First-principles data

crystal & space group & system & functional & remark & mean electron effective mass [m_e] \\
\hline
wolframite-type MnMoO4 & P2/c & - & HSE06 with spin-orbit coupling where it matters, over all directions & without spin-orbit coupling & 2.56 \\
ZrCaN$_2$ & R-3m, #166 & - & r²SCAN, without spin-orbit coupling, over all directions & - & 0.32 \\
Al$_2$MgGeN$_4$ & Pmn2$_1$, #31 & - & r²SCAN, without spin-orbit coupling, over all directions & - & 0.30 \\
Li$_2$SbF$_5$ & Cm, #8 & - & HSE06 with spin-orbit coupling where it matters, over all directions & - & 1.69 \\
chalcopyrite ZnSiAs2 & I-42d & - & HSE06 with spin-orbit coupling where it matters, over all directions & - & 0.35 \\
alpha-Bi2O2(SeO3) & Aem2 & - & r²SCAN, without spin-orbit coupling, over all directions & - & 0.74 \\
HfW$_2$O$_8$ (hafnium tungstate) & C2/c, #15 & - & r²SCAN, without spin-orbit coupling, over all directions & - & 2.46 \\
Ga2Ge2O7 & P21/c & - & HSE06 with spin-orbit coupling where it matters, over all directions & - & 0.33 \\
BaZnO$_2$ (barium zincate) & P3$_1$21, #152 & - & HSE06 with spin-orbit coupling where it matters, over all directions & - & 0.40 \\
Zn$_2$SrO$_3$ & Immm, #71 & carriers: electrons & HSE06 with spin-orbit coupling where it matters, over all directions & - & 0.32 \\
InAg$_2$BS$_4$ & I-4, #82 & - & HSE06 with spin-orbit coupling where it matters, over all directions & - & 0.23 \\
In$_2$CdGeAs$_4$ & I-42m, #121 & - & HSE06 with spin-orbit coupling where it matters, over all directions & - & 0.04 \\
In$_4$BaTe$_7$ & Pmn2$_1$, #31 & - & r²SCAN+rVV10, without spin-orbit coupling, over all directions & - & 0.38 \\
CdSb$_2$F$_8$ & C2/c, #15 & carriers: electrons & HSE06 with spin-orbit coupling where it matters, over all directions & - & 0.94 \\
SiSe2 & I-42d & - & r2SCAN & - & 0.46 \\
delafossite silver aluminate & R-3m, #166 & - & HSE06 with spin-orbit coupling where it matters, over all directions & - & 0.54 \\